r²SCAN run on RhRu3 in No. 59, dilute Cu impurity finished: dissolution energy of copper = 0.53 eV, enthalpy of dissolution per Cu atom at saturation = 0.53 eV, Cu-induced volume change per dopant atom = -1.5 Å3, ΔH_sol(saturation) − ΔH_sol(elemental reference) = 0.00 eV
r²SCAN run on Co in No. 213, dilute Cu impurity finished: dissolution energy of copper = 0.38 eV, enthalpy of dissolution per Cu atom at saturation = 0.38 eV, Cu-induced volume change per dopant atom = 1.4 Å3, ΔH_sol(saturation) − ΔH_sol(elemental reference) = 0.00 eV
r²SCAN run on Ti3B4 in No. 71, dilute Cu impurity finished: dissolution energy of copper = 1.95 eV, enthalpy of dissolution per Cu atom at saturation = 2.07 eV, Cu-induced volume change per dopant atom = 9.0 Å3, ΔH_sol(saturation) − ΔH_sol(elemental reference) = 0.12 eV
r²SCAN run on Ir7Co3 in No. 12, dilute Cu impurity finished: dissolution energy of copper = 0.33 eV, enthalpy of dissolution per Cu atom at saturation = 0.33 eV, Cu-induced volume change per dopant atom = -2.3 Å3, ΔH_sol(saturation) − ΔH_sol(elemental reference) = 0.00 eV
r²SCAN run on monoclinic Nb6C5 in C2/m, dilute Cu solute finished: dissolution energy of copper = 2.05 eV, enthalpy of dissolution per Cu atom at saturation = 2.05 eV, Cu-induced volume change per dopant atom = 7.5 Å3, ΔH_sol(saturation) − ΔH_sol(elemental reference) = 0.00 eV
r²SCAN run on InTi2N in No. 194, dilute Cu impurity finished: dissolution energy of copper = -0.11 eV, enthalpy of dissolution per Cu atom at saturation = -0.09 eV, Cu-induced volume change per dopant atom = -5.0 Å3, ΔH_sol(saturation) − ΔH_sol(elemental reference) = 0.02 eV
r²SCAN run on Hf3BN2 in No. 71, dilute Cu impurity finished: dissolution energy of copper = 1.67 eV, enthalpy of dissolution per Cu atom at saturation = 1.91 eV, Cu-induced volume change per dopant atom = 6.1 Å3, ΔH_sol(saturation) − ΔH_sol(elemental reference) = 0.24 eV
r²SCAN run on hexagonal TiB2, dilute Cu impurity finished: dissolution energy of copper = 1.92 eV, enthalpy of dissolution per Cu atom at saturation = 1.92 eV, Cu-induced volume change per dopant atom = 0.4 Å3, ΔH_sol(saturation) − ΔH_sol(elemental reference) = 0.00 eV
r²SCAN run on Hf4C3N in No. 166, dilute Cu impurity finished: dissolution energy of copper = 1.98 eV, enthalpy of dissolution per Cu atom at saturation = 2.10 eV, Cu-induced volume change per dopant atom = 9.9 Å3, ΔH_sol(saturation) − ΔH_sol(elemental reference) = 0.13 eV
r²SCAN run on Ti5Si4 in No. 62, dilute Cu impurity finished: dissolution energy of copper = 0.72 eV, enthalpy of dissolution per Cu atom at saturation = 0.84 eV, Cu-induced volume change per dopant atom = -5.0 Å3, ΔH_sol(saturation) − ΔH_sol(elemental reference) = 0.12 eV
r²SCAN run on Ti4BN2 in No. 63, dilute Cu impurity finished: dissolution energy of copper = 0.30 eV, enthalpy of dissolution per Cu atom at saturation = 0.33 eV, Cu-induced volume change per dopant atom = 7.2 Å3, ΔH_sol(saturation) − ΔH_sol(elemental reference) = 0.02 eV
r²SCAN run on Ta4AlC3 in P63/mmc, dilute Cu solute finished: dissolution energy of copper = 0.21 eV, enthalpy of dissolution per Cu atom at saturation = 0.53 eV, Cu-induced volume change per dopant atom = -2.1 Å3, ΔH_sol(saturation) − ΔH_sol(elemental reference) = 0.32 eV